[PET-OMAD-S (machine-learned potential)] BrLuMoO4 in P-1, uniaxial strain ε = +0.8% along [001] (remark: without LO-TO splitting): highest zone-center phonon = 913 cm-1
[GGA-PBEsol] GaPd2Sc in P4/mmm: elastic Debye temperature = 272.7 K
[MACE-MPA-0 (machine-learned potential)] Ir2ZnGa in P4/mmm: lowest optical phonon at the zone centre (negative if imaginary) = 96.18 cm⁻¹
[GGA-PBEsol] calcium metavanadate (CaV2O6) in C2/m, -4.5% isotropic strain within the (001) plane: calculated band gap = 3.0 eV
[r²SCAN] rubidium dibromoiodide (RbIBr2) in R-3m (remark: without LO-TO splitting): highest zone-center phonon = 163 cm-1
[HSE06+D3] boron monosulfide (BS) in P-3m1, in the BSe lattice: calculated smallest direct gap = 3.711 eV
[PET-OMAD-S (machine-learned potential)] ordered Al0.5In0.5Te in P4/mmm: volume = 27 Å³/atom
[optPBE-vdW] BiMgZr in P4/nmm: volume = 25 Å³/atom
[r2SCAN+D3(BJ)-ATM] SrMgO2 in P4/mmm: calculated smallest direct gap = 2.740 eV
[r²SCAN] magnesium oxide (MgO) in P3m1, under +2.4% shear between [1-100] and [11-20]: lowest optical phonon at the zone centre (negative if imaginary) = 85.06 cm⁻¹, mean electronic relative permittivity = 2.832, long-wavelength refractive index (mean over directions) = 1.683 [expt.: unstrained MgO (Fm-3m): refractive index 1.7 (infrared material); unstrained MgO (rocksalt, Fm-3m): electronic permittivity 2.94]
[PET-OMat-S (machine-learned potential)] Hg2STe3Zn2 in Pm, at a pressure of 2 GPa (remark: without LO-TO splitting): highest zone-center phonon = 239 cm-1
[HSE] Bi2O7Sr2 in Imma, +1% isotropic strain within the (010) plane: lattice constant a = 7.852 Å, lattice constant b = 10.69 Å, lattice constant c = 7.950 Å, density = 7.021 g/cm³, mean distance to the nearest neighbour = 2.146 Å, shortest distance from Sr to its first shell of neighbours = 2.419 Å
[HISS] α-TeO2 in P41212, -2% biaxial strain in the (110) plane: calculated band gap = 4.7 eV [expt.: unstrained TeO2 (α, P41212): optical gap 3.75 eV]
[LAK] A15 Nb3Te: density of states within about 0.2 eV of the Fermi level = 0.522 states/eV per atom
[r²SCAN] AuMoPtTa in Pmmm, in the TaMoRhPt lattice: density of states within about 0.2 eV of the Fermi level = 0.910 states/eV per atom, mean Fermi velocity = 3.661 10⁵ m/s
[HSE] Be2Se3TeZn2 in C2: density = 5.030 g/cm³, mean distance to the nearest neighbour = 2.325 Å, lattice constant a = 12.22 Å, lattice constant b = 5.561 Å, lattice constant c = 5.571 Å, β of the conventional cell = 116.5 °
[HSE] Al2AuTi3 in P4/mmm: formation energy = -0.4 eV/atom
[PET-OMat-S (machine-learned potential)] Be2MgS4Zn in P-42m: shear modulus (Hill average) = 37.24 GPa, Young's modulus (Hill average) = 95.76 GPa, elastic constant C11 = 105.7 GPa, elastic constant C12 = 54.93 GPa, elastic constant C13 = 57.57 GPa, elastic constant C33 = 119.8 GPa
[GGA-PBEsol] germanium dioxide (GeO2) in I4_1/amd: formation energy = -1.7 eV/atom [expt.: GeO2 (phase not stated): formation enthalpy -138.7 kcal/mol, or -2.005 eV/atom (crystalline)]
[MACE-MPA-0 (machine-learned potential)] AlIn2N4Sc in Cmmm (remark: without LO-TO splitting): highest zone-center phonon = 595 cm-1
[HSE] SrCa2Sb2 in P-3m1: calculated smallest direct gap = 2.332 eV, hole mass (harmonic mean over directions) = 0.415 m_e
[r²SCAN] AlCNbZr in P6_3mc: resistivity from phonons at 300 K (in the basal plane) = 20.87 μΩ cm, resistivity from phonons at 300 K (along c) = 23.97 μΩ cm, electron-phonon coupling constant λ = 0.274, electrons' mean free path at 300 K = 9.847 nm
[GFN1-xTB (tight binding)] ordered Sn0.75Si0.25 in Pmma: volume = 31 Å³/atom
[PET-MAD-S 1.6+D3(BJ) (machine-learned potential)] Ba2NPSr in P4/mmm (remark: without LO-TO splitting): highest zone-center phonon = 220 cm-1